crystal, symmetry, case, functional, calculated band gap [eV]
cubic MoCo2Al, Fm-3m, "(110) facet, 10.3 Å thick film", HSE06 hybrid DFT, 0.00
hexagonal FeCo7, P-6m2, -, HISS, 0.00